Calculated properties

| Formula | Symmetry | Theory | Result |
|---|---|---|---|
| monoclinic Sr₆TeSe₅ | #12 | r2SCAN+rVV10 | shear modulus 29.2 GPa; Young's modulus 72.0 GPa; Poisson ratio 0.23; density 4.61 g/cm³; hydrostatic bulk modulus 44.6 GPa; universal anisotropy index 0.72 |
| orthorhombic Y₃Ag₃In₈ | #71 | DFT-r2SCAN | resistivity times mean free path along worst axis 33.8 ×10⁻¹⁶ Ω m² |